Computed values

Crystal & Space group & Case & Theory & Remark & Result \\
\hline
V2FePt6 & P-62m & (10-10) surface, 12.7 Å film & PBEsol+DMFT & not the ground state & max. long-lived d moment (PM state) 2.687 μ_B; instantaneous d-shell moment (maximum over sites) 2.877 μ_B \\
PtPd3(11-20) surface & P-6m2 & film thickness 5.5 Å & r²SCAN+D3(BJ)+SOC & doubtful: it includes the strain energy of another functional's geometry & specific surface energy 2.34 J m⁻² \\
Ge3Si4C3 & Cm & neutral Si vacancy (next to 3 Ge and 1 Si), 30-atom simulation cell, with respect to the elemental phases & PBEsol & - & E_f 0.53 eV \\
BaN3Cl & P21/m & - & HSE06 & - & formation energy per atom -0.92 eV atom⁻¹ \\
A15 V3Pd & Pm-3n & Ca at the vanadium position, 1/24 substitution & BEEF-vdW & - & electronic DOS in a window of about ±0.4 eV centered on the Fermi energy 1.291 states/eV per atom \\
PbCd2SeTe2 & Cm & - & HSE06 & - & formation energy per atom -0.51 eV atom⁻¹ \\
Pd2AuZn(1 1 0) surface & Fm-3m & film thickness 4.4 Å & PBEsol & - & calculated E_gap 0.00 eV \\
ScHfIr2 & P4/mmm & (110) surface, 11.0 Å film & r²SCAN+SOC & - & electronic DOS in a window of about ±0.2 eV centered on the Fermi energy 0.678 states/eV per atom \\
L10 VIr & P4/mmm & Pt substituting for V, 1 in 16 & PBEsol & - & energy of substitution 0.31 eV \\
Sr2Ir & - & thin film exposing the (110) face, ≈8 Å thick, Ir → Rh substitution at the outermost Ir sites & PBEsol & - & average nearest-neighbor distance 3.032 Å; separation of the outermost nuclei along the surface normal 5.145 Å; substituent–host nearest-neighbor distance in the film 2.984 Å \\
MgPdCuO4 & Imma & neutral Pd vacancy, 28 atoms/cell & r2SCAN & - & mean outward relaxation of the nearest neighbours around the defect 0.211 Å; displacement d_max of the most displaced host atom 0.440 Å \\
Hg3SSe2 & Cc & In at the Hg position (site 3 of 3), 1/18 substitution & r2SCAN & - & unit-cell edge length a 7.485 Å; b-axis lattice constant 12.97 Å; c 7.486 Å; average bond length at the dopant site (4 nearest neighbors) 2.597 Å; change in cell volume per atom 0.806 % \\
Pt5Cu4 & P1 & Au at the Cu position (site 1 of 4), 1/16 substitution & r2SCAN & - & unit-cell edge length a 4.678 Å; b-axis lattice constant 4.697 Å; c 6.022 Å; average bond length at the dopant site (12 nearest neighbors) 2.736 Å; change in cell volume per atom 1.188 % \\
ScAsSe & Pnma & (001) surface, 9.0 Å film & HSE06 & - & calculated E_gap 0.66 eV \\
RuCoNi2(10-10) surface & R-3m & film thickness 6.6 Å & PBEsol & - & specific surface energy 2.72 J m⁻² \\
Zr6FeCo5 & Cmmm & - & EAM (force field) & - & G_VRH 46.22 GPa; Hill-averaged Young's modulus 124.6 GPa; polycrystalline Poisson's ratio ν (Hill average) 0.348; vL (polycrystal) 5.051 km s⁻¹; S-wave velocity of the polycrystalline material 2.439 km s⁻¹; Debye temperature (elastic) 324.0 K \\